formula; symmetry; functional; result; expt.
orthorhombic Ag2GaS2Cl; Cmc2_1, orthorhombic; r2SCAN+rVV10; cell volume per atom 21.9 Å³/atom; -
1T-SnSeS; -; r²SCAN; electronic dielectric permittivity ε_el (r2SCAN meta-GGA) 7.90; -
GaF3; R-3c; r2SCAN+rVV10; "calculated density 4.73 g/cm3; decomposition energy ΔE_d (compound minus competing phases) -1034 meV per atom; atomisation energy per atom 4.37 eV per atom"; density = 4.47 g/cm³ (298 K), cohesive energy = 4.35 eV per atom (heats of formation)
BaLa2BeO5; I4/mcm; HSE; calculated minimum direct band gap 5.11 eV; -